First-principles data

Mo(110) with one threefold-site O atom per two top-layer Mo atoms (2×1 periodicity), surface Mo atom (bonded to 2 O and 10 Mo, and to Cl of the adsorbate; 1.1 Å below the adsorbate-free surface's top heavy atom) beside intact adsorbed AlMe2Cl, adsorbed at an areal density of 0.89/nm²
functional: r²SCAN+rVV10
remark: at best metastable, as a reacted form is lower
shortest Mo-O bond distance: 2.04 Å
longest Mo-O bond distance: 2.18 Å
smallest bond length d(Mo–Mo): 2.61 Å
longest Mo-Mo bond distance: 3.18 Å
r(Mo_surf–Cl_ads): 2.64 Å